Computed values

## Ru2Si(1 0 0) surface (C2/m), 4.9 Å film
r2SCAN results
work function: 4.09 eV

## Mg6Sn5Bi (C2/m), substitutional germanium impurity at the tin site (Ge_Sn) (site 3 of 3), 1 in 10
PBEsol results
substitution energy: 0.23 eV

## Hg6Cd2Se3STe4 (Pm)
PET-OMat-S (machine-learned potential) results
transverse speed of sound in a polycrystal: 1.403 km/s
elastic Debye temperature: 146.0 K

## Sc2Ag2C (R-3m)
PBEsol results
bulk modulus: 96 GPa

## Hg5S2Te3 (I-4m2), (100) surface, 6.7 Å film
LDA results
remark: doubtful: the cell's symmetry or starting geometry may have kept it from a lower structure
ionization potential: 5.11 eV

## Zr2VCN2 (P3m1), neutral carbon monovacancy (v_C), 24-atom cell
OFR2 results
spin polarisation near the Fermi level: -7.66 %
net spin moment of the cell: 0.217 μB
largest spin moment on one atom: 1.279 μB

## In5Sn (R32), (10-10) surface, 8.2 Å film
HSE06 results
calculated band gap: 0.00 eV

## Fe4AsP3Se4 (P1)
HSE06 results
mean distance from As to its 4 nearest neighbours: 2.361 Å

## TaPt2 (Pnma)
PBEsol results
formation energy: -0.74 eV per atom

## MgPb2SnS4 (P-1), Zn substituting for Mg, 1 in 4
r2SCAN+SOC results
remark: doubtful: the cells may differ in a second way, such as a distortion that only some of them made, so their differences needn't come from the stated change
substitution energy: 1.61 eV

## Ti2FePt(1 1 0) surface (P4/mmm), 8.1 Å film
HSE06 results
remark: doubtful: it includes the strain energy of another functional's geometry
surface energy: 2.35 J/m²

## CaMg2Y3 (P4/mmm)
PBEsol results
density of states within about 0.4 eV of the Fermi level: 1.174 states/eV per atom

## YFeB (P4/nmm)
r2SCAN results
density of states within about 0.2 eV of the Fermi level: 0.710 states/eV per atom
spin polarisation near the Fermi level: -42.07 %
largest spin moment on one atom: 1.255 μB

## InCuGa2O4 (P-1), substitutional nitrogen impurity at the oxygen site (N_O) (site 2 of 4), 1 in 16
r2SCAN results
lattice constant a: 2.978 Å
lattice constant b: 5.169 Å
lattice constant c: 12.64 Å
mean distance from the doped site to its 4 nearest neighbours: 1.977 Å
change in volume per atom: -0.115 %

## HfZr2Ti2N5 (I4mm)
SevenNet-l3i5 (machine-learned potential) results
lowest optical phonon at the zone centre (negative if imaginary): 90.68 cm⁻¹

## Sr2Cu4AsSb3 (P-4m2), neutral copper monovacancy (V_Cu) (site 3 of 3), 30-atom cell
HSEsol results
density of states within about 0.4 eV of the Fermi level: 0.285 states/eV per atom

## L12-ordered CoPt3, substitutional titanium impurity at the cobalt site (Ti_Co), 25% Ti
PBEsol+DMFT results
largest lasting moment of a d shell in the paramagnet: 1.674 μB
largest instantaneous moment of a d shell: 1.913 μB

## InAl2B3N6 (Cm), neutral aluminum monovacancy (V_Al) (4-fold site), 36-atom cell
MGGAC results
remark: doubtful: the moment doesn't fit the electron count, so bands are partly filled on this k-mesh
net spin moment of the cell: 2.328 μB
largest spin moment on one atom: 0.535 μB

## AlB2-type ScZn2(11-20) surface, 10.7 Å film
PBEsol results
density of states within about 0.2 eV of the Fermi level: 0.971 states/eV per atom

## AgBS2(0 0 1) surface (C2/c), 9.2 Å film
LDA results
electron affinity: 4.42 eV

## TiAl3N4(1 0 0) surface (I4/mmm), 6.2 Å film
TM results
remark: doubtful: it includes the strain energy of another functional's geometry
surface energy: 1.70 J/m²

## Na2TlNbO4 (I-42m)
r2SCAN results
calculated smallest direct gap: 4.041 eV

## In4Ga2P5As (Cm)
r2SCAN results
lattice constant a: 13.53 Å
lattice constant b: 4.082 Å
lattice constant c: 11.63 Å

## Ni9AlGe2 (P4/mmm), neutral Al-on-Ge antisite, 48-atom cell
SOGGA results
density of states within about 0.4 eV of the Fermi level: 0.937 states/eV per atom
net spin moment of the cell: 0.022 μB
largest spin moment on one atom: 0.001 μB